BLYP predicts that fcc Ca [Fm3̄m, cubic] has a computed Eg of 0.0 eV. In experiments on it, the band gap is 0 eV (fcc, a metal, no gap).
DFT (PBEsol) gives O3-type CrNaS₂ a largest local spin magnetic moment μ_spin of 2.681 Bohr magnetons. As measured, it has an ordered moment of 2.48 μB (for Cr, powder neutron diffraction).